BaCu2InS4 (space group No. 121), substitutional aluminum impurity at the indium site, substituted fraction x = 1/4 / rev-vdW-DF2 / density of states within about 0.4 eV of the Fermi energy 0.368 states/eV per atom
Ti4CuGaN2 (space group P-6m2), neutral Ga-on-N antisite, 32-atom cell / r²SCAN / density of states within about 0.4 eV of the Fermi energy 0.555 states/eV per atom
TiRh8 (space group No. 139) / GGA-PBEsol / density of states within about 0.4 eV of the Fermi energy 1.237 states/eV per atom
Y8C3NS4 (space group R-3m), neutral Y interstitial, 32-atom cell / r2SCAN+D3(BJ) / density of states within about 0.4 eV of the Fermi energy 0.208 states/eV per atom
Pt2Pd7 (space group P-62m), neutral Pt-on-Pd antisite (11-fold site), 27-atom cell / r²SCAN / density of states within about 0.4 eV of the Fermi energy 1.653 states/eV per atom
TaVRuAl (space group No. 216), neutral tantalum vacancy, 32-atom supercell / GGA-PBEsol / density of states within about 0.4 eV of the Fermi energy 0.604 states/eV per atom / spin polarisation near the Fermi level 28.08 % / total magnetization of the cell 18.91 μB / largest local magnetic moment (spin contribution) 1.852 μB
TaNi6Ga (space group No. 187) / optB88-vdW / density of states within about 0.4 eV of the Fermi energy 0.603 states/eV per atom
Ti2TaRuAl4 (space group No. 25) / r2SCAN+SOC / density of states within about 0.4 eV of the Fermi energy 0.628 states/eV per atom